{"compound": "OH-terminated amorphous SiO₂ (4.1 OH nm⁻²)", "system": "reaction O-H* + TiI4 → O-TiI3* + HI, slab cell with a surface area of 1.45 nm²", "method": "rev-vdW-DF2//r²SCAN+rVV10", "remark": "not checked against measurements; one patch of a glass that a learned potential made; the slab has a lower form", "reaction energy (from the separated reactants to the adsorbed products) [eV]": -0.69, "reaction energy (from the separated reactants to the separated products) [eV]": -0.46, "desorption energy of the gaseous product [eV]": 0.22}
{"compound": "AlHF* dissociation to AlF* + H* on the IrAl(110) surface exposing both Al and Ir", "method": "r²SCAN+rVV10//rev-vdW-DF2", "remark": "this method puts whole depositions too far uphill; a bond is so stretched that an adsorbate may be little more than its pieces", "reaction energy (each species adsorbed separately) [eV]": -0.10}
{"compound": "CH₂CHCH(CH₂)O(a) → CH₂CHCHCH₂(a) + O(a) on the Mo(110) facet", "method": "r²SCAN+rVV10//rev-vdW-DF2", "remark": "not checked against measurements", "reaction energy (each species adsorbed separately) [eV]": -1.98}
{"compound": "reaction Ti(N(CH3)2)4* + H* → Ti(N(CH3)2)3* + HN(CH3)2* on Al-terminated Al3Ti(110)", "method": "rev-vdW-DF2", "remark": "this method puts whole depositions too far uphill", "reaction energy (each species adsorbed separately) [eV]": -1.19}
{"compound": "MoO(HCl)(NH)Cl₂* → MoO(NH)Cl₂* + HCl* on the Mo/N-terminated β-Mo₂N(001) surface", "method": "optB88-vdW//rev-vdW-DF2", "remark": "this method puts whole depositions too far uphill", "reaction energy (each species adsorbed separately) [eV]": -0.08}
{"compound": "clean amorphous InGaZnO₄ surface", "system": "reaction BCl3 → BCl2* + Cl* (dissociative adsorption), lateral cell size 1.16 nm²", "method": "rev-vdW-DF2//r²SCAN+rVV10", "remark": "not checked against measurements; one patch of a glass that a learned potential made", "reaction energy (from the separated reactants to the product) [eV]": -2.75, "reaction energy (from the separated reactants to the product, at the best site found) [eV]": -2.90}
{"compound": "β-Si₃N₄(0001) with 6.0 surface NH₂ and 6.0 surface NH species per square nanometre", "system": "reaction N-H* + N-SiH(NMe2)2* → (N)2SiH(NMe2)* + HNMe2 (later ligand exchange; following N-H* + SiH(NMe2)3 → N-SiH(NMe2)2* + HNMe2; the grafted Si is bonded to one NH of the surface), lateral cell area of 1.50 nm²", "method": "RPBE//r²SCAN+rVV10", "remark": "not checked against measurements; may be largely strain", "reaction energy (to the separated products) [eV]": 0.62, "reaction energy (to the adsorbed products, before desorption) [eV]": 0.74, "desorption energy of the gaseous product [eV]": -0.12}
{"compound": "SiH₂F₂* → SiH₂F* + F* step on the Ni-terminated δ-Ni₂Si(100) slab (axes b < a < c)", "method": "r²SCAN+rVV10//rev-vdW-DF2", "remark": "not checked against measurements", "reaction energy (each species adsorbed separately) [eV]": 0.41}
{"compound": "RuF₄* → RuF₃* + F* on I-precovered, Al-terminated RuAl(100) (4.7 I/nm²)", "system": "lateral cell area: 1.07 nm²", "method": "r²SCAN+rVV10//rev-vdW-DF2", "remark": "this method puts whole depositions too far uphill", "reaction energy (each species adsorbed separately) [eV]": -0.78}
{"compound": "Ti(NH)Br* dissociation to TiNBr* + H* on the TiN(100) surface exposing both N and Ti", "method": "RPBE//rev-vdW-DF2", "remark": "this method puts whole depositions too far uphill", "reaction energy (each species adsorbed separately) [eV]": 0.86}
{"compound": "CH₂CH(a) → C₂H₂(a) + H(a) on the Ir(111) facet", "method": "r²SCAN+rVV10//rev-vdW-DF2", "remark": "not checked against measurements", "reaction energy (each species adsorbed separately) [eV]": -0.48}
{"compound": "reaction of adsorbed TiI₂ with adsorbed H to give adsorbed TiI and adsorbed HI on Al-terminated γ-TiAl(110)", "method": "RPBE//rev-vdW-DF2", "remark": "this method puts whole depositions too far uphill; may include the slab's own magnetism", "reaction energy (each species adsorbed separately) [eV]": 2.15}
{"compound": "CH₂NCHC* dissociation to CHNCHC* + H* on the CoSi(100) surface exposing both Co and Si", "method": "RPBE//rev-vdW-DF2", "remark": "not checked against measurements", "reaction energy (each species adsorbed separately) [eV]": 0.30}
{"compound": "organosilicate glass (SiCOH) with two methyl groups to three Si (modelled as Si27C18O45H54)", "system": "reaction Si-CH3 + H2 → Si-H + CH4 of one molecule with one Si-CH3 bond, at one 1.84 Å bond picked for a low product, with the attacked Si bonded to 3 O and 1 C, and the leaving C to 3 H and 1 Si at angles of 107°, 112° and 113° to the bond", "method": "rev-vdW-DF2 on r²SCAN+rVV10 geometries", "remark": "the same calculation in r2SCAN+rVV10 missed its lab check on reaction energies; the glass is a bond-switching model", "reaction energy (from the free gas and the empty glass, with the by-product removed to the gas, negative if favourable) [eV]": -0.18}
{"compound": "splitting of chemisorbed CH₃CH₂C into adsorbed CH₃CHC and a hydrogen adatom on Si-terminated MoSi₂(112) with the tetragonal structure", "method": "rev-vdW-DF2", "remark": "not checked against measurements; the surface itself rearranges", "reaction energy (each species adsorbed separately) [eV]": 0.12}
{"compound": "clean Cu(111)", "system": "reaction [C5H7O2]* + HfCp(NMe2)3 → NMe2* + [C5H7O2]Hf(C5H5)(NMe2)2* (HfCp(NMe2)3 = (cyclopentadienyl)tris(dimethylamido)hafnium) at a full inhibitor layer of acetylacetone (enol) (bound by Hacac → C5H7O2* + ½ H2; 2.7 per nm²), slab cell with a surface area of 1.48 nm²", "method": "r²SCAN+rVV10", "remark": "not checked against measurements; a product has no bond to the surface, and might desorb", "reaction energy (from the separated reactants to the adsorbed products) [eV]": -1.46}
{"compound": "SiF₃* dissociation to SiF₂* and F* on NiSi(010) with mixed Ni/Si termination (indexed with b < a < c)", "method": "RPBE//rev-vdW-DF2", "remark": "not checked against measurements", "reaction energy (each species adsorbed separately) [eV]": -0.25}
{"compound": "Ru(0001)-(2×2)-O (0.25 ML, hcp sites)", "system": "reaction RuCp2 → C10H9Ru* + H* (by C-H scission, on the surface's metal atoms; RuCp2 = bis(cyclopentadienyl)ruthenium), slab cell with a surface area of 1.01 nm²", "method": "rev-vdW-DF2//r²SCAN+rVV10", "remark": "not checked against measurements", "reaction energy (from the separated reactants to the adsorbed products, with the surface annealed) [eV]": -0.83}
{"compound": "silicon-rich hydrogenated amorphous silicon nitride (SiN:H) with 13% H (modelled as Si52N56H16)", "system": "reaction Si-Si + H2O → Si-OH + H-Si of one molecule with one Si-Si bond, at one 2.26 Å bond picked for a low transition state, with the attacked Si bonded to 3 N and 1 Si, and the leaving Si to 3 N and 1 Si at angles of 96°, 109° and 122° to the bond", "method": "rev-vdW-DF2 on r²SCAN+rVV10 geometries", "remark": "the same calculation in r2SCAN+rVV10 missed its lab check on reaction energies; the glass is a bond-switching model", "reaction energy (from the free gas and the empty glass, negative if favourable) [eV]": -1.09}
{"compound": "HCO(a) → CH(a) + O(a) on the Ni(111) facet", "method": "rev-vdW-DF2", "remark": "not checked against measurements", "reaction energy (each species adsorbed separately) [eV]": -0.52}
{"compound": "elementary step *SiI₂N(C(CH₃)(NCH(CH₃)₂))(CH(CH₃)₂) → *SiI₂ + *iPr-amd on the Si termination of CoSi₂(111)", "system": "iPr-amd: N,N'-diisopropylacetamidinate", "method": "optB88-vdW//rev-vdW-DF2", "remark": "not checked against measurements", "reaction energy (each species adsorbed separately) [eV]": -0.06}
{"compound": "amorphous SiCN:H dielectric whose H atomic fraction is 21% (represented by Si₄₆N₃₂C₂₆H₂₈)", "system": "reaction Si-H + HF → Si-F + H2 of one molecule with one Si-H bond, at one 1.49 Å bond picked as typical, with the attacked Si bonded to H at 1.49, N at 1.87, C at 1.88 and C at 1.98 Å, and the leaving H to 1 Si", "method": "r²SCAN on r²SCAN+rVV10 geometries", "remark": "the same calculation in r2SCAN+rVV10 missed its lab check on reaction energies; the glass is a bond-switching model; this glass's gap and easiest reactions may be those of defects", "reaction energy (from the free gas and the empty glass, with the by-product removed to the gas, negative if favourable) [eV]": -1.48}
{"compound": "amorphous HfO2 with 6.7 OH per nm²", "system": "reaction O-H* + Hf(NMe2)4 → O-Hf(NMe2)3* + HNMe2 (Hf(NMe2)4 = tetrakis(dimethylamido)hafnium) at a full inhibitor layer of ethanethiol (bound by EtSH + OH* → C2H5S* + H2O; 3.3 per nm²), less one molecule per cell,, 1.19 nm² cell", "method": "ωB97M-V//r²SCAN+rVV10", "remark": "not checked against measurements; one patch of a glass that a learned potential made; the separated products may be too high", "reaction energy (from the separated reactants to the separated products) [eV]": -1.52}
{"compound": "the reaction CH3CCHCH* → CH2CCHCH* + H* on Si-terminated PtSi(011) (axes b < a < c)", "method": "optB88-vdW//rev-vdW-DF2", "remark": "not checked against measurements", "reaction energy (each species adsorbed separately) [eV]": -0.19}